DFT results

## ordered TiPtS3.5Se0.5 (space group Cm, no. 8), on the lattice of Sn2Pt2S7Se
PBEsol results
remark: doubtful
hole effective mass mh* harmonically averaged over directions: 1.130 mₑ

## lead zirconium tin oxide (Pb2ZrSnO6) (space group P4mm, no. 99)
revPBE results
remark: doubtful
hole effective mass mh* harmonically averaged over directions: 0.774 mₑ

## aluminum yttrium indium oxide (AlYIn2O6) (space group P3m1, no. 156), at 9 GPa
rSCAN results
remark: doubtful
hole effective mass mh* harmonically averaged over directions: 7.174 mₑ

## BiSbSe3, sheet
r2SCAN results
hole effective mass mh* harmonically averaged over directions: 1.068 mₑ

## yttrium gallium nitride (YGaN2) (space group P-4m2, no. 115)
LDA results
hole effective mass mh* harmonically averaged over directions: 1.366 mₑ

## potassium hexachlorostannate (space group Fm-3m, no. 225), +2.4% uniaxial strain along [110]
PW91 results
remark: doubtful
hole effective mass mh* harmonically averaged over directions: 1.647 mₑ

## GeSi5C6 (space group P3m1, no. 156), on the lattice of SnSi5C6
r2SCAN results
hole effective mass mh* harmonically averaged over directions: 0.561 mₑ

## ordered BiIn0.5Ga0.5O3 (space group P-6m2, no. 187), at 1.5 GPa
WC results
hole effective mass mh* harmonically averaged over directions: 1.338 mₑ

## ordered W0.75Mo0.25Se2 (space group Pmm2, no. 25)
PBEsol results
hole effective mass mh* harmonically averaged over directions: 0.844 mₑ

## ordered W0.5Mo0.5SSe (space group P3m1, no. 156), +1% uniaxial strain along [11-20]
PBE+D3(BJ) results
hole effective mass mh* harmonically averaged over directions: 0.743 mₑ
strain-induced change in total energy: 1.091 meV atom⁻¹
σ_uniaxial (tensile > 0): 1.979 GPa

## HfSi2O6 (space group C222), -2.4% biaxial strain in the (100) plane, other dimensions held
PBEsol results
remark: doubtful
hole effective mass mh* harmonically averaged over directions: 1.775 mₑ

## ordered CaBr1.5Cl0.5 (space group Pm, no. 6), +2.4% uniaxial strain along [001]
revTPSS results
hole effective mass mh* harmonically averaged over directions: 1.679 mₑ

## cubic perovskite strontium stannate
optB88-vdW results
remark: doubtful
hole effective mass mh* harmonically averaged over directions: 1.069 mₑ

## HfTiO4 (space group Pmmm), +1.5% uniaxial strain along [010]
PBE results
hole effective mass mh* harmonically averaged over directions: 2.578 mₑ
strain-induced change in total energy: 2.856 meV atom⁻¹
σ_uniaxial (tensile > 0): 5.458 GPa

## tantalum pentoxide (space group Pbam, no. 55), -1.2% biaxial strain in the (010) plane
PBE results
remark: doubtful
hole effective mass mh* harmonically averaged over directions: 4.523 mₑ

## NaCl-type lithium bromide, at 1 GPa
PBE+D3(BJ) results
remark: doubtful
hole effective mass mh* harmonically averaged over directions: 0.973 mₑ